Computed values

At the r²SCAN level, Ba₂Pt₂Pd₂As₃ (space group I4̄m2) (at the lattice parameters of Ba₂Pt₂Pd₂P₃) shows an incompressibility of 141 GPa.

At the MACE-MPA-0+D3(BJ) (machine-learned potential) level, CdAl₂SnO₆ (space group P3̄m1) shows an incompressibility of 120 GPa.

At the MACE-MPA-0 (machine-learned potential) level, MgSc₄Ir₂ (space group R3̄m) shows an incompressibility of 95 GPa.

At the PET-MAD-S 1.6 (machine-learned potential) level, Ta₂Nb₅ (space group I4/mmm) shows an incompressibility of 113 GPa.

According to SevenNet-l3i5 (machine-learned potential), ZnSnO3 (space group R32) (on the lattice of ZnPbO3) has an incompressibility of 93 GPa.

At the PBEsol level, Ti₃Rh₆SnPb₂ (space group Immm) shows an incompressibility of 195 GPa.

According to PET-OMat-S (machine-learned potential), ordered Ga₀.₅Al₀.₅P₀.₅Sb₀.₅ (space group Pmc2₁) has an incompressibility of 59 GPa.

According to PET-OMAD-S (machine-learned potential), SrLaCu₂Al₁₂ (space group I4/mmm) has an incompressibility of 69 GPa.

At the rVV10 level, CdAsI (space group P2₁/m) shows an incompressibility of 23 GPa.

According to PBEsol, Ta4Ir (space group I4/m) has an incompressibility of 244 GPa.

At the SevenNet-l3i5 (machine-learned potential) level, FePd5 (space group P4/mmm) shows an incompressibility of 166 GPa.

At the rVV10 level, C₁₂H₁₂N₂Po₂ (space group P1̄) shows an incompressibility of 13 GPa.

According to HISS, Ca₃Ag₂Ga (space group P4/mmm) has an incompressibility of 35 GPa.

At the PET-OMat-S+D3(BJ) (machine-learned potential) level, joséite-B (Bi₄Te₂S) (at the lattice parameters of Sb₄Te₂S) (remark: doubtful: it relaxed to a cell whose proportions differ from the given one's by over 8%) shows an incompressibility of 73 GPa.

At the r2SCAN+rVV10 level, FeBr2 (space group C2/m) (remark: not the ground state) shows an incompressibility of 25 GPa. In experiments on FeBr2 (P-3m1), the bulk modulus is 21.7 GPa.

At the PET-OMat-S (machine-learned potential) level, CSi₅ (space group R32) shows an incompressibility of 104 GPa.

According to PBEsol+D3, Sr2LaInTe4 (space group P2/m) has an incompressibility of 39 GPa.

At the PBEsol level, ordered In₀.₂₅Al₀.₇₅P₀.₂₅Sb₀.₇₅ (space group Pmm2) shows an incompressibility of 57 GPa.

According to PBEsol, VMoN2 (space group P-6m2) has an incompressibility of 368 GPa.

At the PET-OMat-S (machine-learned potential) level, A15 V₃Sn shows an incompressibility of 147 GPa.

According to SevenNet-l3i5 (machine-learned potential), KBa₂O₆I (space group Fm3̄m) has an incompressibility of 75 GPa.

At the SevenNet-l3i5 (machine-learned potential) level, Cu₂CdTiSeS₃ (space group P1) shows an incompressibility of 58 GPa.

According to SevenNet-0 (machine-learned potential), RbUF₆ (space group R3̄) has an incompressibility of 12 GPa.

According to PBEsol, Mg₃SSe₂ (space group P3m1) has an incompressibility of 51 GPa.

According to PET-OMat-S (machine-learned potential), Zr₂IrNi₃ (space group R3̄m) has an incompressibility of 186 GPa.

According to SevenNet-0 (machine-learned potential), ordered SrTe₀.₂₅Se₀.₇₅ (space group P4/mmm) has an incompressibility of 37 GPa.

According to r²SCAN, Al₃SbO₇ (space group R3m) has an incompressibility of 143 GPa.

At the PET-OMat-S (machine-learned potential) level, Ni2Ge3 (space group C2/c) shows an incompressibility of 103 GPa.

According to PBEsol, KMgCl3 (space group Pm-3m) has an incompressibility of 35 GPa.

According to HSE06, Sc₂OsPd (space group P4/mmm) (at the lattice parameters of Sc₂OsNi) has an incompressibility of 183 GPa.

According to PBEsol, Fe₉Co₂Pd (space group P4/mmm) has an incompressibility of 204 GPa.

According to PET-MAD-S 1.6 (machine-learned potential), CaWS4 (space group P2/c) has an incompressibility of 52 GPa.